| crystal | case | method | remark | lower limit of log10 of the uptake-rate ratio Ru(0001)/SiOCH at 250 °C | lower limit of log10 of the uptake-rate ratio Ru(0001)/SiOCH at 350 °C | maximum log10 ratio of uptake rates, Ru(0001) over SiOCH, at 250 °C (upper bound) | maximum log10 ratio of uptake rates, Ru(0001) over SiOCH, at 350 °C (upper bound) |
|---|---|---|---|---|---|---|---|
| bare Ru(0001) surface versus a methylated amorphous SiO$_{2}$ surface used to model SiOCH, with 2.8 Si-CH$_{3}$ and 1.4 OH per nm² | initial uptake of tricarbonyl(trimethylenemethane)ruthenium after the inhibitor thiophene (100 Pa; a layer with a one-molecule gap in each cell wherever it stays), precursor at 10 Pa | transition-state theory on r2SCAN+rVV10 (no better than guessing on published processes) | this method missed its lab check on sticking probabilities; first steps on ideal surfaces, not a film's selectivity; one patch of a glass that a learned potential made; the limits are for a further step that takes 1 s or no time; the slab may have a lower form; this approach missed its lab check on selectivity; uptake on Ru(0001) is rough; uptake on SiOCH may be too low | 9.7 | 8.5 | 11.1 | 11.8 |